Calculated properties

Li₂BaSn (Fm3̄m, No. 225); r2SCAN; magnetic moment: 0.00 μB/atom
K₂MnPdF₆ (Fm3̄m, No. 225); HSE06; magnetic moment: 0.30 μB/atom
Cs₃TaS₄ (Cmc2₁, No. 36); PBE; magnetic moment: 0.00 μB/atom
Li4Ge (I4/m); r2SCAN; magnetic moment: 0.00 μB/atom
Lu₂CdSnO₆ (R3, No. 146); r²SCANh; magnetic moment: 0.00 μB/atom
ordered Mg₀.₂₅Cd₀.₅Zn₀.₂₅Pt (P4/mmm, No. 123); r2SCAN; magnetic moment: 0.00 μB/atom
CuAlSe₂ (P4̄2c, No. 112); r2SCAN; magnetic moment: 0.00 μB/atom
Ga₄BiSb₃ (I4̄2m, No. 121); PBE; magnetic moment: 0.00 μB/atom
Cs4Tc6S13 (C2/c); r²SCAN+rVV10; magnetic moment: 0.00 μB/atom
V3GaN (I4mm); r2SCAN; magnetic moment: 0.00 μB/atom
Ca₂MnCo₂Ge₅ (Ibam, No. 72); r2SCAN; magnetic moment: 0.00 μB/atom
Ca₂Co₄GaSi₃ (P4mm, No. 99); r2SCAN; magnetic moment: 0.00 μB/atom